L12 Ir3Pa, biaxial ε∥ = +2.4%, (001) plane / PBEsol / density of states within about 0.2 eV of the Fermi level 0.497 states/eV per atom / mean Fermi velocity 6.011 10⁵ m/s / energy relative to the unstrained cell 25.70 meV/atom / mean in-plane stress, positive in tension 9.995 GPa
Ga2AsBi [R3m] / PBE / density of states within about 0.2 eV of the Fermi level 0.108 states/eV per atom